* diamond cubic Si, nitrogen at an interstitial site (Nᵢ), charge 0, Cs symmetry, local vibrational mode: the 3rd highest of 4, mostly of atoms other than the defect's N: RPBE at r2SCAN's lattice harmonic wavenumber (64-site cell, one k-point) 531 cm-1
* α-quartz SiO₂ (P3₂21, no. 154), fluorine-fluorine pair (Fᵢ–F_O), charge 0, C1 symmetry, local vibrational mode: the 2nd highest of 2, in a phonon gap: RPBE at r2SCAN's lattice (remark: its lab check passed, but had no case like this; may lie within the host's longitudinal optical band) harmonic wavenumber 869 cm-1